We ran r2SCAN on a Zn atom (bonded to 5 O; 3.34 Å from the defect) at an O vacancy holding one H (charge +1; as H on metal; the missing O was bonded to 2 Ga and 1 Zn; nearest metals Ga at 1.8 Å, Ga at 1.9 Å, Zn at 2.2 Å, Ga at 2.9 Å and Zn at 3.4 Å) in amorphous In-Ga-Zn oxide (In:Ga:Zn = 1:3:2) (remark: such values missed their lab check; a learned potential made the glass) and found that its quadrupole coupling C_Q of ⁶⁷Zn is -15.6 MHz and its field-gradient asymmetry η is 0.74. When substitutional magnesium neighboring substitutional arsenic in cubic diamond (carbon) (charge 0, spin 1/2, about C3v symmetry, nucleus: C with 4 C at 1.49 to 1.55 Å, 4.84 Å from the atom with the most spin, mean of 3 alike) is calculated with HSE06, the principal ¹³C hyperfine value (smallest in size) is 4.38 MHz, the principal ¹³C hyperfine value (middle in size) is 4.42 MHz, the principal ¹³C hyperfine value (largest in size) is 7.16 MHz and the core-polarization part of the isotropic ¹³C hyperfine coupling is -0.44 MHz. We ran HSE06 on a tantalum-for-zirconium substitution neighboring a scandium-for-zirconium substitution in monoclinic zirconium(IV) oxide (space group P21/c) (lowest formation energy configuration for each q) (remark: the supercell may bias an open shell's anisotropy; not checked against measurements) and found that its change in formation energy at a hydrostatic volume change of -1.5% (charge +1, Fermi level at the valence band top) is -94 meV, its change in formation energy at a hydrostatic volume change of +1.5% (charge +1, Fermi level at the valence band top) is 75 meV, its change in formation energy at -2% biaxial strain in the (001) plane (charge +1, Fermi level at the valence band top) is -222 meV, its change in formation energy at +2% biaxial strain in the (001) plane (charge +1, Fermi level at the valence band top) is 138 meV, its change in formation energy at -1% strain under uniaxial stress along [100] (charge +1, Fermi level at the valence band top) is -40 meV and its change in formation energy at +1% strain under uniaxial stress along [100] (charge +1, Fermi level at the valence band top) is 35 meV. When a near-interface Ge dangling-bond defect backed by one Ge and two Si at SiO2 on relaxed Si0.5Ge0.5(001) (0.9 Å into the Si0.5Ge0.5 from interface 1, total charge 0, reaction: Ge-H + H2O → Ge-OH + H2) is calculated with HISS + transition-state theory with a kT/h prefactor (remark: one path at one site in one model; not checked against measurements), the log10 of the zero-point-corrected forward rate per second (at 125 °C) is -15.2, the log10 of the zero-point-corrected forward rate per second (at 400 °C) is -3.5, the log10 of the zero-point-corrected reverse rate per second (at 125 °C) is 1.2 and the log10 of the zero-point-corrected reverse rate per second (at 400 °C) is 6.2. When an ordered monolayer of the aminosilane C15H33NSi (O-H* + R-SiMe2(NMe2) → O-SiMe2R* + HNMe2, R = undec-10-enyl) on hydroxyl-covered (0001) plane of α-phase Al2O3 with 15.3 × 10¹⁴ bridging OH groups per cm² is calculated with BEEF-vdW on rev-vdW-DF2 geometries (remark: this kind of calculation missed its lab check), the packing density with the lowest energy per molecule (out of 2.04, 2.56 and 3.41) is 2.56 molecules/nm². When an O atom (in O4Ru; bonded to Ru) of reacted RuO4 (split into O3Ru (on Ga and N) and O (on Ga)) on bare GaN(10-10) (coverage 1.01 per nm²) is calculated with r2SCAN on r2SCAN+rVV10 geometries (remark: other products may be lower; less sure, as electrons probably drifted into a level that the hole pulls down), the Bader charge of O (with the core hole, counting its charge) is -0.39 e and the adsorbate's gain of Bader electrons with the core hole (which overstates the charge transfer) is 0.68. We ran PBEsol + non-self-consistent spin-orbit coupling on rescaled r2SCAN geometries on an unsupported (100) film with a thickness of 3.15 nm, made of AlOs (space group Pm-3m) (21-atomic-layer slab, Al termination on both surfaces, 300 K, current ∥ [011]) (remark: not checked against measurements) and found that its ballistic conductance per width (Fermi level shifted by -0.2 eV) is 47.1 G₀/nm, its ballistic conductance per width (Fermi level shifted by -0.1 eV) is 44.6 G₀/nm, its ballistic conductance per width (Fermi level shifted by +0.1 eV) is 39.2 G₀/nm and its ballistic conductance per width (Fermi level shifted by +0.2 eV) is 36.3 G₀/nm. We ran finite-field PBEsol on those unreacted O-H bonds that were held in place (3 per cell) around the step O-SiMe3* + HfCl4 → O-HfCl3* + SiMe3Cl (earlier: SiMe3(NMe2) binds at O-H and loses NMe2 as HNMe2) on Q³ α-cristobalite SiO2(101) surface (4.9 SiOH nm⁻²) (lateral cell size 1.6 nm²) (remark: not checked against measurements; each bond is taken as a local mode) and found that its summed infrared intensity of their stretches (before the step, field normal to the surface) is 24 km/mol. We ran PBE0-D3(BJ)//ωB97X-D3(BJ) on the gas-phase oxidative addition of HBr to Mo(CO)5 to form MoHBr(CO)5 (remark: the same calculation in ωB97M-V missed its lab check on transition metals' reaction enthalpies; the path may end in a higher isomer of the product) and found that its reaction enthalpy at 298 K is -82.4 kJ/mol. We ran r2SCAN ΔSCF on r2SCAN+rVV10 geometries on a C atom (in C4FeO4; bonded to O and Fe, and to Cu of the surface; one of 2 alike) of reacted Fe(CO)5 (split into C4FeO4 (on Cu) and CO (on Cu)) on bare Cu(111) slab (surface coverage 1.14 nm⁻²) (remark: not checked against measurements; other products may be lower) and found that its core-level C 1s binding-energy shift (relative to C bonded to O and Fe in gaseous Fe(CO)5, a mean over 5 such atoms, after adding the adsorbate-free surface's work function) is -3.30 eV, its initial-state part of the C 1s shift (relative to C bonded to O and Fe in gaseous Fe(CO)5, a mean over 5 such atoms, after adding the adsorbate-free surface's work function) is -0.27 eV and its final-state (screening) part of the C 1s shift (relative to C bonded to O and Fe in gaseous Fe(CO)5, a mean over 5 such atoms, after adding the adsorbate-free surface's work function) is -3.03 eV. When Ta on Si sites at the (211) twin boundary in C11b WSi2 (1 solute atom per 0.85 nm²) is calculated with RPBE (remark: not checked against measurements), the Rice-Wang change in the work of separation per solute atom (negative if embrittling) (solute left where the cleavage finds it) is 1.19 eV. We ran r2SCAN on an ordered alloy with Bi on 1 of 16 W sites in W (space group Im-3m) (neutral W15Bi cell of symmetry Pm-3m, in tension along [100], other stresses relaxed) and found that its transverse strain (along [010], at 15% tensile strain) is -4.8 %, its transverse strain (along [010], at 17.5% tensile strain) is -5.7 % and its transverse strain (along [010], at 20% tensile strain) is -6.8 %. When an unsupported (10-10) film with a thickness of 1.91 nm, made of rhenium (Re) (space group P63/mmc) (16-atomic-layer slab, Re termination on both sides, each cut 0.80 Å above the adjacent layer, 300 K, current ∥ [1-210]) is calculated with PBEsol + non-self-consistent spin-orbit coupling on rescaled r2SCAN geometries (remark: not checked against measurements), the ballistic conductance per width is 21.3 G₀/nm, the ballistic conductance per cross-sectional area is 0.868 ×10¹⁵ S/m², the ratio to the bulk's ballistic conductance per area is 0.892 and the ratio to the bulk's conductivity (at the same constant relaxation time) is 0.705. When a titanium-for-hafnium substitution in o-hafnium(IV) oxide (space group Pca21) (charge -2, spin 1, about C1 symmetry, nucleus: O with 2 Hf at 2.03 to 2.04 Å and 1 Ti at 2.15 Å, 2.15 Å from the atom with the most spin) is calculated with PBEsol on HSE06 geometries (remark: the electron may be partly the host's own; the sign means little, as η is near 1), the quadrupole coupling eQVzz/h of ¹⁷O is 1.24 MHz. When zinc-doped Hf0.5Zr0.5O2 in the polar Pca2_1 phase, Zn on 3.12% of cation sites with compensating V_O on 1.56% of O sites (Zr16Hf15ZnO63 SQS (one configuration), (001) film strained biaxially by 0%, collective polarization reversal, anions crossing the cation planes, Pbcm-mediated) is calculated with LDA (remark: the same calculation in r2SCAN+rVV10 missed its lab check; real films switch at far lower fields), the intrinsic coercive field from the path's steepest slope (forward) is 16.3 MV/cm and the intrinsic coercive field from the path's steepest slope (backward) is 16.3 MV/cm. We ran r2SCAN + T-matrix and Boltzmann transport on a nitrogen-for-oxygen substitution in zinc monoxide (ZnO) (charge state +1, 2 unpaired electrons, free-carrier scattering neglected, defect concentration 1 × 10²⁰ cm⁻³, directionally averaged) (remark: this method missed its lab check on dopants that give free carriers; the defect's scattering is probably a little low; leaves out scattering by the defect's spin or reorientation; sensitive to a small gap between the defect's levels) and found that its lattice thermal conductivity at 200 K is 50.2 W/(m K), its lattice thermal conductivity at 400 K is 25.7 W/(m K) and its lattice thermal conductivity at 600 K is 16.7 W/(m K).